Simulation summary

Formula & Space group & Case & Functional & Remark & Result & measured \\
\hline
Rh$_{2}$TiHfBa$_{2}$P$_{4}$ & C222, #21 & - & mBEEF & - & density of states within about 0.2 eV of the Fermi level 0.378 states/eV per atom & - \\
Zn$_{4}$CdSeTe$_{4}$ & Imm2, #44 & - & DFT (PBEsol) & without LO-TO splitting & highest zone-center phonon 214 cm⁻¹ & - \\
KCuO & I4/mmm & +3% biaxial strain in the (001) plane & HSE06 hybrid DFT & - & calculated smallest direct gap 2.772 eV; energy relative to the unstrained cell 7.448 meV/atom; mean in-plane stress, positive in tension 1.829 GPa & - \\
Au$_{2}$Ni & I4/mmm, #139 & - & BEEF-vdW & without LO-TO splitting & highest zone-center phonon 190 cm⁻¹ & - \\
TaCa$_{4}$SbN$_{6}$ & C2, #5 & - & r2SCAN+SOC & - & electron effective mass 0.52 electron masses & - \\
K$_{2}$GeH$_{6}$ & Fm-3m, #225 & - & mBEEF & - & volume 14.4 Å³ per atom & - \\
AlWBa$_{2}$O$_{6}$ & Fm-3m, #225 & - & LAK & - & density of states within about 0.4 eV of the Fermi level 0.498 states/eV per atom & - \\
Zn$_{3}$Mg$_{2}$Se$_{5}$ & I-4m2, #119 & - & WC & - & elastic Debye temperature 241.3 K & - \\
CdHg$_{3}$SeTe$_{3}$ & Pmm2, #25 & - & SOGGA & - & lowest optical phonon at the zone centre (negative if imaginary) 18.21 cm⁻¹ & - \\
ZnHg$_{4}$Se$_{2}$Te$_{3}$ & Imm2, #44 & - & DFT (PBEsol) & - & bulk modulus 47 GPa & - \\
Cd3STeSe & Cm & - & PBEsol+D3 & - & calculated band gap 0.29 eV & - \\
zinc-blende BP & F-43m & -3% biaxial strain in the (110) plane & r2SCAN meta-GGA & - & calculated band gap 0.85 eV & unstrained BP (zincblende, F-43m): band gap 2.1 eV (300 K) \\